crystal & symmetry & system & theory & remark & principal ¹⁸⁹Os hyperfine value (smallest in size) [MHz] & principal ¹⁸⁹Os hyperfine value (middle in size) [MHz] & principal ¹⁸⁹Os hyperfine value (largest in size) [MHz] \\
\hline
Ga1 In1 O4 Zn1 & P2/m & Os replacing Ga (OsGa), Ga and Zn ordered in rows, charge +2, spin 1/2, about Cs symmetry, nucleus: Os with 5 O at 1.82 to 2.06 Å, part of the defect and with the most spin & hybrid DFT (HSE06) & transition-metal guests' couplings missed their lab check; much of the isotropic part may be the PAW potential's error; the PAW potential made test molecules' isotropic parts too large; the orbital term is left out, and may be large; the isotropic part lacks core polarization; in a test radical the isotropic part was over 25% off the all-electron value & -249 & -250 & -499 \\